Calculated properties

| crystal | space group | case | functional | remark | result |
|---|---|---|---|---|---|
| orthorhombic TiVGe2 | Cmmm | - | DFT-PBE | - | mean density of states in a window of roughly ±0.2 eV centred on EF 0.714 states/eV per atom; mean magnitude of the group velocity on the Fermi surface 3.049 10⁵ m/s |
| PbC | R-3m | - | DFT (LDA) | - | mean density of states in a window of roughly ±0.2 eV centred on EF 0.338 states/eV per atom; mean magnitude of the group velocity on the Fermi surface 7.719 10⁵ m/s |
| orthorhombic NiPtGe | Amm2 | - | DFT-PBEsol | - | mean density of states in a window of roughly ±0.2 eV centred on EF 0.268 states/eV per atom |
| cubic Co2BeSi | Fm-3m | at the lattice parameters of MnCo2Si | DFT-PBE | - | mean density of states in a window of roughly ±0.2 eV centred on EF 0.549 states/eV per atom; mean magnitude of the group velocity on the Fermi surface 2.625 10⁵ m/s; maximum atom-resolved spin moment 0.000 Bohr magnetons |
| rhombohedral CoPdOS | R3m | under biaxial strain of +2% in the (11-20) plane | WC | doubtful | mean density of states in a window of roughly ±0.2 eV centred on EF 0.455 states/eV per atom |
| rhombohedral InAuTe2 | R3m | - | DFT-r2SCAN | - | mean density of states in a window of roughly ±0.2 eV centred on EF 0.217 states/eV per atom; mean magnitude of the group velocity on the Fermi surface 3.928 10⁵ m/s |
| tetragonal HfBaGe | P4/nmm | - | DFT-PBE | - | mean density of states in a window of roughly ±0.2 eV centred on EF 1.247 states/eV per atom |
| monoclinic Cu3Co3V2 | C2/m | -4.5% [001] uniaxial strain | DFT (LDA) | - | mean density of states in a window of roughly ±0.2 eV centred on EF 0.635 states/eV per atom |
| cubic Mn2Gd | F-43m | - | DFT (LDA) | not the ground state | mean density of states in a window of roughly ±0.2 eV centred on EF 1.758 states/eV per atom; spin polarisation near the Fermi level 29.55 %; maximum atom-resolved spin moment 6.940 Bohr magnetons |
| rock-salt HfN | - | - | LDA (VWN) | - | mean density of states in a window of roughly ±0.2 eV centred on EF 0.298 states/eV per atom; mean magnitude of the group velocity on the Fermi surface 11.11 10⁵ m/s |
| orthorhombic TiSi | Cmmm | under biaxial strain of +3% in the (001) plane | DFT (LDA) | - | mean density of states in a window of roughly ±0.2 eV centred on EF 0.577 states/eV per atom; E_strained − E_unstrained 16.48 meV/atom; average in-plane stress (tensile positive) 6.106 GPa |
| tetragonal WRuO5 | I4mm | - | DFT-PBEsol | - | mean density of states in a window of roughly ±0.2 eV centred on EF 0.631 states/eV per atom; spin polarisation near the Fermi level -5.81 %; maximum atom-resolved spin moment 0.418 Bohr magnetons |
| rhombohedral Cr2GaCuSe6 | R3 | +0.5% [0001] uniaxial strain | DFT (LDA) | - | mean density of states in a window of roughly ±0.2 eV centred on EF 0.351 states/eV per atom; spin polarisation near the Fermi level 49.08 %; maximum atom-resolved spin moment 2.302 Bohr magnetons |
| SnSeTe | - | sheet | WC | - | mean density of states in a window of roughly ±0.2 eV centred on EF 0.657 states/eV per atom |
| SnZrTe4 | - | sheet, uniaxially strained by +1.6% along a shortest lattice vector | DFT (LDA) | - | mean density of states in a window of roughly ±0.2 eV centred on EF 0.333 states/eV per atom; E_strained − E_unstrained 1.509 meV/atom; in-plane uniaxial stress (+ tensile, − compressive) 0.721 N/m |
| tetragonal Hf2CTe2 | I4/mmm | - | rev-vdW-DF2 | doubtful | mean density of states in a window of roughly ±0.2 eV centred on EF 0.223 states/eV per atom |
| tetragonal Al3Ge2 | P4/mbm | - | DFT-PBEsol | doubtful | mean density of states in a window of roughly ±0.2 eV centred on EF 0.364 states/eV per atom |
| rock-salt ZnTe | Fm-3m | - | DFT-r2SCAN | - | mean density of states in a window of roughly ±0.2 eV centred on EF 0.430 states/eV per atom; mean magnitude of the group velocity on the Fermi surface 6.258 10⁵ m/s |
| tetragonal Co6TaTi | P4/mmm | +3.6% [100] uniaxial strain | DFT-PBE | - | mean density of states in a window of roughly ±0.2 eV centred on EF 1.048 states/eV per atom |
| monoclinic ordered AlW0.5Mo0.5 | C2/m | (001)-plane biaxial strain: +2%, cell clamped out of plane | DFT-r2SCAN | - | mean density of states in a window of roughly ±0.2 eV centred on EF 0.486 states/eV per atom; mean magnitude of the group velocity on the Fermi surface 6.579 10⁵ m/s; E_strained − E_unstrained 17.58 meV/atom; average in-plane stress (tensile positive) 8.945 GPa |
| NbRhCoAg | Pmmm | +3% biaxial strain in the (001) plane | DFT-r2SCAN | - | mean density of states in a window of roughly ±0.2 eV centred on EF 0.286 states/eV per atom; mean magnitude of the group velocity on the Fermi surface 3.784 10⁵ m/s; average in-plane stress (tensile positive) 8.495 GPa |
| tetragonal Ti2CS2 | I4/mmm | at a pressure of 8 GPa | DFT (LDA) | doubtful | mean density of states in a window of roughly ±0.2 eV centred on EF 0.299 states/eV per atom |
| rhombohedral Ga2NP | R3m | -1.6% [0001] uniaxial strain | DFT-PBE | - | mean density of states in a window of roughly ±0.2 eV centred on EF 0.062 states/eV per atom |
| orthorhombic NiPt2Fe | Pmmm | - | DFT-PBEsol | - | mean density of states in a window of roughly ±0.2 eV centred on EF 1.060 states/eV per atom; mean magnitude of the group velocity on the Fermi surface 3.015 10⁵ m/s; spin polarisation near the Fermi level -49.15 %; maximum atom-resolved spin moment 3.106 Bohr magnetons |
| orthorhombic Al3CuNiRu3 | Amm2 | under biaxial strain of +0.5% in the (001) plane | DFT-PBE | - | mean density of states in a window of roughly ±0.2 eV centred on EF 0.941 states/eV per atom; E_strained − E_unstrained 0.709 meV/atom; average in-plane stress (tensile positive) 1.759 GPa |
| monoclinic WSnSe4 | P2/m | at a pressure of 4 GPa | rev-vdW-DF2 | - | mean density of states in a window of roughly ±0.2 eV centred on EF 0.406 states/eV per atom |
| tetragonal VZrN2 | P4/mmm | - | DFT (LDA) | - | mean density of states in a window of roughly ±0.2 eV centred on EF 0.752 states/eV per atom; mean magnitude of the group velocity on the Fermi surface 4.324 10⁵ m/s |
| NiOCl | - | sheet, at the lattice parameters of CrOCl | DFT-PBEsol | - | mean density of states in a window of roughly ±0.2 eV centred on EF 0.730 states/eV per atom; spin polarisation near the Fermi level 25.95 % |
| rhombohedral InTiO3 | R3c | - | SCAN | - | mean density of states in a window of roughly ±0.2 eV centred on EF 0.577 states/eV per atom |
| monoclinic SnTiTe4 | P2/m | at a pressure of 4 GPa | DFT (LDA) | - | mean density of states in a window of roughly ±0.2 eV centred on EF 0.561 states/eV per atom |
| monoclinic Al3NPSb | Cm | +1.5% [100] uniaxial strain, lateral dimensions fixed | DFT (LDA) | - | mean density of states in a window of roughly ±0.2 eV centred on EF 0.177 states/eV per atom; E_strained − E_unstrained 2.406 meV/atom; σ (uniaxial, tension positive) 2.784 GPa |
| Fe6GaSn | P4/mmm | - | DFT-PBE | - | mean density of states in a window of roughly ±0.2 eV centred on EF 0.506 states/eV per atom; spin polarisation near the Fermi level -64.06 %; maximum atom-resolved spin moment 2.300 Bohr magnetons |